## tetragonal Ca2MgInO (P4/mmm)
r2SCAN meta-GGA results
remark: doubtful: the cell and its end members may not have kept one structure
energy of mixing from Ca3InO and Mg3InO in the Pm-3m structure: -17.90 meV/atom